Relaxed structures from a DFT study of a free-standing (100) film of 6 cation layers cut from polar orthorhombic (Pca21) Hf0.5Zr0.5O2; polar axis c, Hf and Zr in alternate planes, with 1 × (3 O replaced by 2 N) on each face per 26 Å² cell

They can include metastable forms, forms that only their symmetry keeps from distorting, and reference structures, such as a clean host or a free molecule. Many lattices were held, and may come from another functional. Learned potentials proposed many of the starting structures, and made any amorphous part.

A film (6 Hf, 4 N, 18 O and 6 Zr atoms), relaxed in r2SCAN+rVV10:
34
Lattice="5.0387 0 0 0 5.0614 0 0 0 29.1" pbc="T T F"
O 4.994 0.178 6.992
Hf 3.802 1.076 8.318
Zr 0.979 4.092 8.297
O 4.547 2.84 8.657
N 2.449 4.992 9.24
O 2.211 2.433 9.311
N 4.946 0.189 9.694
Zr 3.601 3.657 10.457
Hf 1.404 1.134 10.793
O 0.35 2.917 11.28
O 2.723 4.928 11.885
O 2.723 2.378 12.03
O 0.313 0.408 12.508
Zr 1.297 3.64 13.059
Hf 3.671 1.098 13.433
O 4.654 2.921 13.953
O 2.295 4.908 14.466
O 2.26 2.359 14.631
O 4.682 0.401 15.17
Zr 3.654 3.629 15.691
Hf 1.332 1.104 16.055
O 0.239 2.853 16.719
O 2.712 4.929 17.051
O 2.672 2.383 17.162
O 0.378 0.368 17.884
Zr 1.38 3.677 18.393
Hf 3.723 1.26 18.549
O 2.58 2.583 19.585
N 0.038 2.586 19.75
N 2.624 0.028 19.827
Hf 1.416 1.41 20.895
Zr 3.735 3.708 20.986
O 0.071 0.045 21.505
O 2.527 2.525 22.108

A film (6 Hf, 4 N, 18 O and 6 Zr atoms), relaxed in r2SCAN+rVV10:
34
Lattice="5.0387 0 0 0 5.0614 0 0 0 29.3" pbc="T T F"
O 2.237 1.921 7.024
Zr 1.462 3.438 8.102
Hf 3.577 1.369 8.419
N 4.599 3.161 8.448
O 2.253 4.978 9.251
N 2.368 2.426 9.65
O 4.72 0.508 9.947
Zr 3.71 3.769 10.566
Hf 1.326 1.16 10.952
O 0.303 2.96 11.432
O 2.676 4.963 11.953
O 2.653 2.416 12.251
O 0.263 0.422 12.66
Zr 1.297 3.677 13.234
Hf 3.642 1.152 13.573
O 4.655 2.937 14.118
O 2.293 4.955 14.591
O 2.253 2.41 14.825
O 4.677 0.43 15.328
Zr 3.652 3.674 15.856
Hf 1.311 1.153 16.218
O 0.219 2.884 16.893
O 2.691 4.976 17.198
O 2.657 2.433 17.338
O 0.361 0.403 18.048
Zr 1.376 3.724 18.561
Hf 3.716 1.311 18.712
O 2.571 2.628 19.757
N 0.031 2.626 19.916
N 2.617 0.073 19.986
Hf 1.41 1.452 21.062
Zr 3.728 3.75 21.151
O 0.067 0.085 21.668
O 2.523 2.566 22.276

A film (6 Hf, 4 N, 18 O and 6 Zr atoms), relaxed in r2SCAN+rVV10:
34
Lattice="5.0387 0 0 0 5.0614 0 0 0 29.3" pbc="T T F"
O 2.452 2.159 7.002
Zr 1.504 3.45 8.195
Hf 3.544 1.291 8.462
O 4.677 3.059 8.595
N 2.322 4.95 9.23
N 2.426 2.412 9.68
O 4.798 0.474 9.912
Zr 3.698 3.798 10.617
Hf 1.365 1.132 10.961
O 0.343 2.959 11.422
O 2.703 4.961 12.009
O 2.684 2.412 12.273
O 0.275 0.408 12.662
Zr 1.306 3.657 13.245
Hf 3.658 1.139 13.603
O 4.671 2.926 14.138
O 2.3 4.937 14.617
O 2.268 2.393 14.845
O 4.69 0.417 15.347
Zr 3.663 3.66 15.876
Hf 1.326 1.136 16.24
O 0.232 2.87 16.913
O 2.707 4.961 17.222
O 2.67 2.417 17.359
O 0.376 0.389 18.07
Zr 1.39 3.709 18.582
Hf 3.73 1.297 18.735
O 2.586 2.615 19.779
N 0.046 2.612 19.938
N 2.631 0.059 20.01
Hf 1.424 1.439 21.085
Zr 3.744 3.737 21.174
O 0.081 0.073 21.692
O 2.537 2.554 22.298

A film (6 Hf, 4 N, 18 O and 6 Zr atoms), relaxed in r2SCAN+rVV10:
34
Lattice="5.0387 0 0 0 5.0614 0 0 0 29.1" pbc="T T F"
O 2.571 0.005 7.001
O 0.024 2.568 7.604
Hf 3.738 1.158 8.163
Zr 1.416 3.921 8.174
N 2.598 2.517 9.293
N 0.052 0.062 9.351
O 2.586 0.024 9.525
Zr 3.715 3.756 10.566
Hf 1.374 1.103 10.716
O 0.379 2.838 11.196
O 2.613 4.872 11.954
O 2.692 2.324 12.069
O 0.164 0.274 12.342
Zr 1.284 3.564 13.047
Hf 3.615 1.023 13.421
O 4.628 2.835 13.926
O 2.238 4.83 14.473
O 2.227 2.282 14.639
O 4.659 0.311 15.132
Zr 3.628 3.545 15.676
Hf 1.3 1.017 16.05
O 0.2 2.762 16.713
O 2.692 4.846 17.042
O 2.638 2.3 17.155
O 0.35 0.278 17.868
Zr 1.356 3.591 18.384
Hf 3.697 1.177 18.535
O 2.557 2.498 19.576
N 0.016 2.498 19.739
N 2.6 5.005 19.815
Hf 1.393 1.323 20.885
Zr 3.712 3.621 20.975
O 0.05 5.018 21.493
O 2.507 2.437 22.099
